Simulation summary

| compound | space group | case | theory | remark | result |
|---|---|---|---|---|---|
| dissociation of adsorbed CCCC into 2 adsorbed C2 on the Ni/Si-terminated NiSi(111) surface | - | - | r2SCAN+rVV10//rev-vdW-DF2 | the same calculation in rev-vdW-DF2 missed its lab check; the saddle has no imaginary mode on a rigid slab | reaction barrier measured from the adsorbed reactant 1.58 eV |
| Ba-substituted polar orthorhombic HfO2 with Ba on 3.12% of cation sites and 1.56% of the O sites vacant to compensate it | - | cell and ions relaxed to zero stress, single Hf31BaO63 SQS cell, single-domain state, 1 along the long axis, 3 along P measured from the fluorite phase | r2SCAN+rVV10 | not checked against measurements | elastic modulus C44 95 GPa; elastic modulus C55 92 GPa; elastic modulus C66 127 GPa |
| an O vacancy near the interface of amorphous HfO2 on monolayer WSe2 | - | 3.5 Å into the amorphous HfO2 from interface 2, at a site bonded to 4 Hf | HSE06+D3(BJ) | one site in one model; a metastable level; not converged with the cell's size; this method missed its lab check; includes rebonding | vertical level above valence band of monolayer WSe2 (charge 0 to +1) 0.55 eV; lattice relaxation energy following the vertical 0 → +1 transition 1.11 eV; mass-weighted distortion ΔQ (+1/0) 5.3 amu^½ Å |
| monoclinic zirconium oxide | - | oxygen divacancy, charge state +1, total spin 1/2, O sites with CN = 4 (avg. O–Zr 2.21 Å) and CN = 3 (avg. 2.09 Å), point group ≈ C1 | DD-PBE0 on HSE06 geometries | - | sum of O atomic spin populations 0.32 electrons; sum of Zr atomic spin populations 0.68 electrons |
| elementary step AlHCl* → AlH* + Cl* at the Al/Co-terminated (110) surface of CoAl | - | - | rev-vdW-DF2 | this method puts whole depositions too far uphill | reaction energy relative to isolated adsorbed species, without coadsorbate interactions 0.59 eV |
| diamond cubic elemental silicon | Fd-3m, no. 227 | Ge–vacancy pair, total spin moment of 1 μB in the -1 charge state and 0 μB in the -2 charge state, with a metastable structure in the -1 charge state | HISS + one-dimensional multiphonon theory with HSE06 coupling | one vibration describes it poorly; such values missed their lab check badly, and real capture can be far faster | electron capture cross section by direct multiphonon emission at room temperature for the defect in charge state -1 1.7e-18 cm² |
| the aqueous cleavage of the Si-Si bond of SiF-Si at a corner of a ten-atom cage cut from silicon and capped with H, as on a (111) face (a cluster model of silicon) by HF2⁻ | - | 3 further explicit waters, etchant at 1 mol/L, associative path | r2SCAN-D4/SMD//B3LYP-D4 | this method missed its lab check | free energy of the pre-reaction complex with respect to the isolated reactants at 25 °C 29.1 kJ mol⁻¹; free energy of the Si–F bond-forming transition state TS1 relative to the isolated reactants at 25 °C 42.7 kJ mol⁻¹; ΔG(INT1, adduct) at 25 °C relative to separated reactants 32.6 kJ mol⁻¹; G_rel of intermediate 2 after bond scission and attachment of a new group to the center (25 °C, reference: separated reactants) 63.7 kJ mol⁻¹; free energy of the third transition state (2 hydrogen transfers) relative to the isolated reactants at 25 °C 74.6 kJ mol⁻¹; relative Gibbs energy of the post-reaction complex (25 °C, separated reactants as zero) -73.0 kJ mol⁻¹ |
| hydrogenated amorphous carbon (a-C:H) with 36% H (modelled as C96H54) | - | one N2 molecule, at one cell's lowest site, centred 2.15 Å from the nearest atom of the undisturbed glass, closest contact N to H 2.16 Å, at rest | r2SCAN+rVV10 | the glass is a bond-switching model; for the intact gas, which may also react with the glass | harmonic wavenumber ν̃ of the highest-frequency guest mode in a rigid glass matrix 2410 cm-1; guest harm. vib. freq. (2nd highest, glass fixed) 270 cm-1; 3rd highest harmonic frequency from the guest-only partial Hessian 220 cm-1; harmonic wavenumber ν̃ of the 4th highest guest mode in a rigid glass matrix 190 cm-1; harmonic wavenumber ν̃ of the 5th highest guest mode in a rigid glass matrix 170 cm-1; harmonic wavenumber ν̃ of the 6th highest guest mode in a rigid glass matrix 80 cm-1 |